compound  space group  theory  remark  result
BiRuO4  Pc, No. 7  r2SCAN  -  highest phonon frequency 711 cm-1; highest longitudinal phonon frequency at gamma 709 cm-1; mean phonon frequency 321 cm-1; Debye temperature of the mean phonon frequency 616 K; widest phonon gap 19 cm-1; zero point energy 59.7 meV/atom
LaTi(PO4)2  C2, No. 5  r²SCAN+U  -  highest phonon frequency 1191 cm-1; highest longitudinal phonon frequency at gamma 1185 cm-1; mean phonon frequency 478 cm-1; Debye temperature of the mean phonon frequency 918 K; widest phonon gap 277 cm-1; zero point energy 89.0 meV/atom
zirconium pentatelluride  Cmcm, No. 63  r²SCAN+rVV10  may be too low, without LO-TO splitting  highest phonon frequency 235 cm-1
BiSiF7  P2_1, No. 4  r2SCAN  -  highest phonon frequency 835 cm-1; highest longitudinal phonon frequency at gamma 834 cm-1; mean phonon frequency 330 cm-1; Debye temperature of the mean phonon frequency 634 K; widest phonon gap 84 cm-1; zero point energy 61.4 meV/atom
Ca5NbN4F2  Amm2, No. 38  r2SCAN  has imaginary modes; may be too low, without LO-TO splitting  highest phonon frequency 781 cm-1
selenium monosulfide  P1, No. 1  r²SCAN+rVV10  -  highest phonon frequency 438 cm-1; mean phonon frequency 179 cm-1; Debye temperature of the mean phonon frequency 344 K; widest phonon gap 73 cm-1; zero point energy 33.3 meV/atom; isochoric specific heat at 298 K 0.413 J/(g K)
Cr2ZrSbO8  Cmmm, No. 65  r²SCAN+U  has imaginary modes; may be too low, without LO-TO splitting  highest phonon frequency 792 cm-1
MnHf(SO4)3  R3c, No. 161  r²SCAN+U  -  highest phonon frequency 1347 cm-1; mean phonon frequency 501 cm-1; Debye temperature of the mean phonon frequency 961 K; widest phonon gap 303 cm-1; zero point energy 93.1 meV/atom; isochoric specific heat at 298 K 0.525 J/(g K)
Cu3TeS3Cl  R3m  r2SCAN  -  highest phonon frequency 363 cm-1; highest longitudinal phonon frequency at gamma 354 cm-1; mean phonon frequency 169 cm-1; Debye temperature of the mean phonon frequency 325 K; widest phonon gap 29 cm-1; zero point energy 31.5 meV/atom
Y2Se3  Fddd  r²SCAN+rVV10  -  highest phonon frequency 250 cm-1; highest longitudinal phonon frequency at gamma 250 cm-1; mean phonon frequency 141 cm-1; Debye temperature of the mean phonon frequency 270 K; widest phonon gap 0 cm-1; zero point energy 26.2 meV/atom
C6H10CdCl4N2  P2_1/c, No. 14  r²SCAN+rVV10  -  highest phonon frequency 3203 cm-1; mean phonon frequency 1056 cm-1; Debye temperature of the mean phonon frequency 2026 K; widest phonon gap 1372 cm-1; zero point energy 196.5 meV/atom; isochoric specific heat at 298 K 0.709 J/(g K)
AgCuCdSnSe4  I-4, No. 82  r²SCAN+rVV10  may be too low, without LO-TO splitting  highest phonon frequency 230 cm-1
BaNiNpS3  Cmcm, No. 63  r2SCAN  may be too low, without LO-TO splitting  highest phonon frequency 325 cm-1
Ag3VF8  C222, No. 21  r2SCAN  has imaginary modes; may be too low, without LO-TO splitting  highest phonon frequency 656 cm-1
ZrTa(PO4)3  R3c  r2SCAN  -  highest phonon frequency 1289 cm-1; mean phonon frequency 501 cm-1; Debye temperature of the mean phonon frequency 961 K; widest phonon gap 273 cm-1; zero point energy 93.2 meV/atom; isochoric specific heat at 298 K 0.490 J/(g K)
NZP-type TlZr2(PO4)3  -  r2SCAN  -  highest phonon frequency 1217 cm-1; highest longitudinal phonon frequency at gamma 1217 cm-1; mean phonon frequency 465 cm-1; Debye temperature of the mean phonon frequency 892 K; widest phonon gap 352 cm-1; zero point energy 86.5 meV/atom
RaFe2Se4  I4/m, No. 87  r²SCAN+rVV10  -  highest phonon frequency 319 cm-1; mean phonon frequency 146 cm-1; Debye temperature of the mean phonon frequency 280 K; widest phonon gap 17 cm-1; zero point energy 27.2 meV/atom; isochoric specific heat at 298 K 0.253 J/(g K)
zirconium tetrachloride  P2/c, No. 13  r²SCAN+rVV10  -  highest phonon frequency 432 cm-1; highest longitudinal phonon frequency at gamma 432 cm-1; mean phonon frequency 177 cm-1; Debye temperature of the mean phonon frequency 340 K; widest phonon gap 48 cm-1; zero point energy 33.0 meV/atom
NiMnTeS  R3m, No. 160  r²SCAN+rVV10  -  highest phonon frequency 343 cm-1; mean phonon frequency 175 cm-1; Debye temperature of the mean phonon frequency 336 K; widest phonon gap 56 cm-1; zero point energy 32.6 meV/atom; isochoric specific heat at 298 K 0.340 J/(g K)
Se2S  C2, No. 5  r²SCAN+rVV10  -  highest phonon frequency 347 cm-1; mean phonon frequency 163 cm-1; Debye temperature of the mean phonon frequency 312 K; widest phonon gap 81 cm-1; zero point energy 30.3 meV/atom; isochoric specific heat at 298 K 0.368 J/(g K)
ZnFe(PO4)2  P2_1/m, No. 11  r²SCAN+U  may be too low, without LO-TO splitting  highest phonon frequency 1073 cm-1
Sr2RhF7  P2_1/c, No. 14  r2SCAN  -  highest phonon frequency 574 cm-1; highest longitudinal phonon frequency at gamma 574 cm-1; mean phonon frequency 258 cm-1; Debye temperature of the mean phonon frequency 495 K; widest phonon gap 52 cm-1; zero point energy 48.0 meV/atom
Cu6TaNbS8  P-4m2  r2SCAN  -  highest phonon frequency 441 cm-1; highest longitudinal phonon frequency at gamma 440 cm-1; mean phonon frequency 209 cm-1; Debye temperature of the mean phonon frequency 400 K; widest phonon gap 140 cm-1; zero point energy 38.8 meV/atom
silver arsenate  C2/c, No. 15  r2SCAN  -  highest phonon frequency 810 cm-1; highest longitudinal phonon frequency at gamma 810 cm-1; mean phonon frequency 285 cm-1; Debye temperature of the mean phonon frequency 547 K; widest phonon gap 266 cm-1; zero point energy 53.1 meV/atom
Bi2Sb2Te3Se3  R3m, No. 160  r²SCAN+rVV10  -  highest phonon frequency 185 cm-1; mean phonon frequency 96 cm-1; Debye temperature of the mean phonon frequency 184 K; widest phonon gap 0 cm-1; zero point energy 17.8 meV/atom; isochoric specific heat at 298 K 0.191 J/(g K)
TaW7  P4/mmm, No. 123  r2SCAN  -  highest phonon frequency 224 cm-1; mean phonon frequency 164 cm-1; Debye temperature of the mean phonon frequency 315 K; widest phonon gap 0 cm-1; zero point energy 30.6 meV/atom; isochoric specific heat at 298 K 0.129 J/(g K)
FeSeS  Pmn2_1, No. 31  r2SCAN  -  highest phonon frequency 409 cm-1; highest longitudinal phonon frequency at gamma 409 cm-1; mean phonon frequency 267 cm-1; Debye temperature of the mean phonon frequency 513 K; widest phonon gap 0 cm-1; zero point energy 49.7 meV/atom
CsAuS3  C2/c, No. 15  r²SCAN+rVV10  -  highest phonon frequency 438 cm-1; mean phonon frequency 169 cm-1; Debye temperature of the mean phonon frequency 324 K; widest phonon gap 91 cm-1; zero point energy 31.4 meV/atom; isochoric specific heat at 298 K 0.269 J/(g K)
Zr2NiP  P2_1/m, No. 11  r2SCAN  -  highest phonon frequency 366 cm-1; mean phonon frequency 202 cm-1; Debye temperature of the mean phonon frequency 387 K; widest phonon gap 74 cm-1; zero point energy 37.5 meV/atom; isochoric specific heat at 298 K 0.336 J/(g K)
Yb2O2(CN2)  P-3m1  r2SCAN  -  highest phonon frequency 2217 cm-1; highest longitudinal phonon frequency at gamma 2217 cm-1; mean phonon frequency 449 cm-1; Debye temperature of the mean phonon frequency 862 K; widest phonon gap 714 cm-1; zero point energy 83.6 meV/atom
SrInF5  C2/c, No. 15  r2SCAN  -  highest phonon frequency 518 cm-1; highest longitudinal phonon frequency at gamma 518 cm-1; mean phonon frequency 252 cm-1; Debye temperature of the mean phonon frequency 484 K; widest phonon gap 0 cm-1; zero point energy 46.9 meV/atom
TaCo2B4  Immm, No. 71  r2SCAN  -  highest phonon frequency 830 cm-1; mean phonon frequency 446 cm-1; Debye temperature of the mean phonon frequency 856 K; widest phonon gap 66 cm-1; zero point energy 83.0 meV/atom; isochoric specific heat at 298 K 0.347 J/(g K)